When Ta3Al5 (space group Fmm2) is calculated with SCAN, the mean density of states in a window of roughly ±0.2 eV centred on E_F is 0.576 states/eV per atom.